compound & system & functional & remark & ⁶⁹Ga isotropic hyperfine coupling [MHz] & anisotropic part (A∥ − a_iso)/2 of the ⁶⁹Ga hyperfine interaction [MHz] \\
\hline
monoclinic gallia & silicon–vacancy complex (SiGa–VGa), charge -1, spin 1/2, on the Ga site with 4 O at a mean 1.84 Å and the Ga site with 4 O at a mean 1.84 Å, about Cs symmetry, nucleus: Ga with 6 O at 1.91 to 2.12 Å, 2.01 Å from the atom with the most spin & PBEsol on HSE06 geometries & this charge is never the stable one; the isotropic part lacks core polarization & -71.7 & 0.33 \\
GaN (gallium(III) nitride) & magnesium replacing gallium (MgGa), charge 0, spin 1/2, about C1 symmetry, nucleus: Ga with 4 N at 1.91 to 1.96 Å, 1.91 Å from the atom with the most spin, mean of 2 alike, the lower in isotropic coupling's size of 2 such & r2SCAN on HSE06 geometries & may not be the lowest state of this charge; the cell is far too small for this state; the isotropic part lacks core polarization; in a test radical the isotropic part was over 25% off the all-electron value & -23.3 & -0.72 \\